RPBE predicts that S at the asymmetric 35.4° grain boundary (1 -4 1)/(-11 -4 5) (Σ27) in L12 Al3Sc (lowest arrangement found, 1.88 solute atoms per nm²) (remark: not checked against measurements; the solute changed the boundary's structure; a lower structure may exist) has a segregation energy from its most stable site in bulk Al3Sc (negative if bound) (mean per solute atom) of -3.41 eV.